* InPd3Ba3 (Cmcm): DFT-r2SCAN occupation n_5p per In atom 2.5, EF-referenced center of mass of the occupied In 5p partial DOS -1.96 eV
* Zn9Ir2La (I4_1/amd): DFT-r2SCAN occupation n_5d per La atom 2.9, EF-referenced center of mass of the occupied La 5d partial DOS -2.49 eV, occupation n_4f per La atom 0.2, EF-referenced center of mass of the occupied La 4f partial DOS -1.54 eV, occupation n_5d per Ir atom 8.6, EF-referenced center of mass of the occupied Ir 5d partial DOS -2.57 eV